Crystal	Symmetry	System	Theory	Result
Mg₈AlSn₇As₁₆	I4̄	-	r²SCAN	density 4.28 g/cm^3; decomposition energy (negative if stable) 29 meV atom⁻¹; atomization energy per atom 3.10 eV per atom; density of states at the Fermi level 0.27 per eV per atom
Ta₂GaB	P6₃/mmc	NSP calculation	r²SCAN	density 12.39 g/cm^3; atomization energy per atom 6.74 eV per atom; density of states at the Fermi level 0.211 per eV per atom
Cd8Si8Sb15P	C2	-	HSEsol	density 5.39 g/cm^3; decomposition energy (negative if stable) 68 meV atom⁻¹
PtIn	P6₃/mmc	-	r²SCAN	density 12.66 g/cm^3; decomposition energy (negative if stable) -34 meV atom⁻¹; atomization energy per atom 4.67 eV per atom; density of states at the Fermi level 0.30 per eV per atom